[one-shot HSE06 on r2SCAN+rVV10 orbitals and geometries] isolated slab with 6 metal-atom layers built from bulk ferroelectric Pca21 ZrO2 in the (100) orientation, polar c direction, nothing adsorbed, each 51 Å² 1×2 cell with 1 O vacancy and 1 Sr in place of Zr, Sr in the second cation plane from the top (remark: not checked against measurements; includes a move of the O vacancy to the surface): solution energy with chemical potentials set by B1 SrO and m-ZrO2 = 0.548 eV per Sr
[r2SCAN ΔSCF on r2SCAN+rVV10 geometries] clean Cu(111), Cl atom (in ClSi; bonded to Si) of reacted SiCl2 (split into ClSi (on Cu) and Cl (on Cu)), at a coverage of 1.14/nm² (remark: its lab check passed, but had no case like this; other products may be lower): binding energy of the Cl 2p3/2 photoemission line (zero at the Fermi level, calibrated using one measured line) = 199.13 eV
[r2SCAN + defect scattering theory] orthorhombic lutetium monosilicide (LuSi) [Cmcm, orthorhombic], Lu_i center (remark: not checked against measurements): Δρ_0,avg/c in the dilute limit = 38.8 μΩ cm per at.%, a-axis residual resistivity per atomic percent in the dilute limit = 66.7 μΩ cm per at.%, b-axis residual resistivity per atomic percent in the dilute limit = 39.3 μΩ cm per at.%, c-axis residual resistivity per atomic percent in the dilute limit = 10.5 μΩ cm per at.%
[HSE06 ΔSCF on r2SCAN geometries] monoclinic indium gallium zinc oxide (InGaZnO4) [P2/m, monoclinic], V_Ga-V_O pair, Ga and Zn ordered in rows, charge -1, on the O site with 2 Ga at 1.88 to 2.15 Å and 2 Zn at 1.97 Å, atom: O with 1 Ga at 1.79 Å and 2 Zn at 1.88 to 2.02 Å, 2.2 Å from the defect (remark: such values missed their lab check): oxygen 1s core-electron binding energy minus its value at the same site in the defect-free lattice = -1.71 eV, O 1s XPS chemical shift vs. the mean of all oxygen sites in the defect-free crystal = -1.44 eV
[HSE06] hydrogen interstitial near the interface between monoclinic HfO2(001) and amorphous SiO2, 0.5 Å into the amorphous SiO2 from interface 2, bonded to 1 O at charge +1, bonded to 2 Hf at charge -1, Fermi level at the VBM of monoclinic HfO2, against H2 molecules (remark: one site in one model; not checked against measurements): ΔE_f, charge state +1 = -3.80 eV, ΔE_f, charge state -1 = 4.54 eV
[ωB97M-V//ωB97X-D3(BJ)] removal of one neutral CO fragment from the free IrF(CO)3⁻ ion to leave IrF(CO)2⁻ (remark: not checked against measurements): reaction energy for dissociation at 0 K = 0.96 eV
[ωB97M-V//r2SCAN+rVV10] acetic acid adsorbed on bare monoclinic ZrO2(-111), adsorbed as the whole molecule, 0.75 per square nanometre (remark: at best metastable, as a reacted form is lower in r2SCAN+rVV10): binding energy to the surface (negative if bound) = -1.69 eV
[PBE0-D3(BJ)] gas-phase reaction Mn(MeCp)(CO)3 + NH3 → Mn(NH2)(CO)3 + MeCpH (remark: not checked against measurements): heat of reaction at 298 K (ΔH, negative if exothermic) = 240.2 kJ/mol, ΔS_rxn at 298 K and 1 bar = 53 J/(mol K)
[r²SCAN] non-crystalline In–Ga–Zn oxide with [In]:[Ga]:[Zn] = 1:3:2, O atom (bonded to 1 Ga and 2 Zn at 1.79 to 1.94 Å) (the lower in coupling of 2 such), quenched structure 2, no defects (remark: such values missed their lab check; a learned potential made the glass): ¹⁷O quadrupole coupling constant (C_Q) = 4.44 MHz, electric field gradient asymmetry parameter = 0.75
[HSE06 on r2SCAN+rVV10 geometries] a 5-layer stack of MoS2 in AbA BcB AbA BaB AbA stacking, sites lettered from the bottom, anions in capitals (remark: not checked against measurements): vacuum-aligned VBM at Γ (upper-side vacuum) = -5.743 eV, fraction of the VBM state localized on layer 1 from the bottom = 9 %, fraction of the VBM state localized on layer 2 from the bottom = 38 %, fraction of the VBM state localized on layer 3 from the bottom = 35 %, fraction of the VBM state localized on layer 4 from the bottom = 15 %, fraction of the VBM state localized on layer 5 from the bottom = 3 %
[a collision-limit estimate on r2SCAN-D4//PBE0-D3(BJ) with Lindemann falloff] the gas-phase reaction CH2F2 → CH2F + F (remark: not checked against measurements): decadic logarithm of the maximum rate coefficient in s⁻¹ at 300 °C in 100 Pa of N2 = -29.6
[PBEsol on r2SCAN+rVV10 geometries] short-circuited capacitor of tetragonal P4mm BaTiO3(001) with Rh-terminated RhAl(001) electrodes, 16 cation planes thick, ending in TiO2 below and BaO above, CsCl-type RhAl strained to fit the film, abrupt single-domain model, polarized toward the top interface, reached by spontaneous reversal from the opposite polarity (remark: the same calculation in HSE06 missed its lab check; the electrode is strained by up to 5.7%; a band edge may be pinned at the Fermi level): n-type Schottky barrier with polarisation pointing away from the interface = 0.22 eV, E_C − E_F at the interface that the polarisation points towards = 0.40 eV, Φ_p (P pointing away from the interface) = 1.61 eV, hole Schottky barrier height with polarization pointing toward the interface = 1.43 eV